Simulation summary

At the SevenNet-0 (machine-learned potential) level, CoPd2 (space group Immm) (+2.25% biaxial strain in the (001) plane) shows a volume of 14.5 Å³ per atom.